Simulation summary

reaction Rh(CH2CHCHCH2)(Cp)* → Rh(CH2CHCCH2)(Cp)* + H* on Rh(211) precovered with 7.9 O per nm², in-plane cell area 1.78 nm² | rev-vdW-DF2 (remark: this method missed its lab check on clean surfaces' barriers; the surface itself rearranges; the layer rearranges into a higher form than its reference, and a lower one may exist) | intrinsic activation energy of the surface step, from the adsorbed reactant: 1.07 eV | energy of the activated complex relative to the reactant in the gas phase: -0.87 eV | change in apparent activation energy relative to the clean surface, both measured from the gas phase: 2.00 eV